Simulation summary

Calculations on Mg substituting for Ca in CaRhGe3 [I4mm] (1 in 5) with LDA yield a DOS near E_F (about ±0.4 eV) of 0.379 states/eV per atom. Calculations on the Ca_Mg defect (next to 1 Al, 3 Mg and 12 Zn) in AlZn8Mg3 [R3m] (Ca doping level: 8.33%) with r²SCAN+D4 (remark: doubtful) yield a DOS near E_F (about ±0.4 eV) of 0.264 states/eV per atom.